Calculated properties

Formula  Space group  System  Functional  Remark  Result
Mo (molybdenum)  Im-3m  Rh_Mo at the 1/2⟨111⟩ edge dislocation, 1/2⟨111⟩(110) slip system, dislocation line along ⟨112⟩, one defect every 7.7 Å along the dislocation  GGA-PBEsol  the same calculation in r2SCAN missed its lab check in other metals  binding energy to the dislocation (positive = attractive) 1.09 eV
reaction AlCpI* → AlI* + (Cp)* on Al/Ni-terminated NiAl(110)  -  -  rev-vdW-DF2  this method missed its lab check; the saddle has no imaginary mode on a rigid slab  activation barrier relative to the adsorbed reactant 0.63 eV
GaN (P63mc) at a doping level of 2.7×10²¹ cm⁻³ (6.25% substitution of Ga by Ge)  -  periodically repeated neutral dopants, lattice constants fixed at the undoped r2SCAN values, no SOC  TASK on r²SCAN geometries  not checked against measurements  εF − εc for the undoped host with a jellium background at matched electron concentration 1.920 eV
decomposition of surface-bound SiH3CH3 to surface-bound CH3 and SiH3 on silicon-terminated Mo3Si(110)  -  -  rev-vdW-DF2  this method missed its lab check  activation barrier relative to the adsorbed reactant 0.89 eV; transition-state energy referenced to the vapour-phase reactant -0.54 eV
polar orthorhombic (Pca21) Hf0.5Zr0.5O2 with Te on 6.25% of the cation sites  -  stress-free, one quasi-random Hf15Zr15Te2O64 cell, uniform polarization reversal through the tetragonal structure  HSE06 on r²SCAN+rVV10 geometries  -  theoretical band gap (at the transition state) 4.70 eV
InGaZnO4 in the amorphous state  -  O atom (bonded to 2 In and 1 Ga; 2.82 Å from the defect) at an O vacancy (charge 0; the missing O was bonded to 3 In and 1 Zn; nearest metals In at 1.5 Å, In at 2.0 Å, In at 2.4 Å, Zn at 2.5 Å and Zn at 3.1 Å)  r2SCAN meta-GGA  such values missed their lab check; a learned potential made the glass  ¹⁷O quadrupolar coupling constant C_Q 3.48 MHz; quadrupole asymmetry parameter η 0.28
an isolated pair of neutral Ge and Zr atoms  -  lowest electronic state found, relative to the separate atoms  scalar-relativistic CCSD(T)  not checked against measurements; less sure, as one determinant describes the pair poorly  interaction energy at a separation of 1.4 Å 27.29 eV
amorphous HfO2 with 6.7 OH/nm²  -  reaction O-H* + MoF6 → O-MoF5* + HF (with that O pulled off the surface), 1.19 nm² supercell, gas pressure 10 Pa  transition-state theory on rev-vdW-DF2//r²SCAN+rVV10  this method missed its lab check on sticking probabilities; a higher saddle may lie on the way; a lower path may exist; includes a rearrangement of the surface; one patch of a glass that a learned potential made; other bonds change too; with estimated vibrations  kB T² d ln k/dT for the reaction from the adsorbed state at 250 °C 0.82 eV; log10(k/s⁻¹) from the adsorbed state at 250 °C 4.4
α-aluminum oxide  -  Pd_{Al}  r²SCAN with HSE06 band edges  less sure for a partly filled d or f shell; the host's gap may be too narrow  E(+/0) - E_VBM 3.21 eV; donor ionization energy (+/0) 4.90 eV; acceptor ionization energy (0/−) 3.91 eV; E_CBM - E(0/−) 4.20 eV; E(−/2−) - E_VBM 6.04 eV; E_CBM - E(−/2−) 2.07 eV
diamond cubic Si  Fd-3m  He migration by the interstitial mechanism, path: the lowest for long-range travel, charge 0  GGA-PBEsol  -  migration energy barrier 0.69 eV
clean (111) surface of aluminum  -  C atom (bonded to 2 O and C, and to Al of the surface) of intact adsorbed acetic acid, adsorbate coverage of 0.91 per nm²  r²SCAN on r²SCAN+rVV10 geometries  -  ground-state partial charge on C from Bader analysis 0.35 e; q_Bader(C) with the core hole (hole charge included) -0.28 e; increase in the adsorbate's Bader electron population with the core hole (an overestimate of the charge transfer) 0.51
reaction MoCl(CO)(g) → MoCl(g) + CO(g)  -  -  r²SCAN-D4//ωB97X-D3(BJ)  not checked against measurements  0 K bond dissociation energy 1.67 eV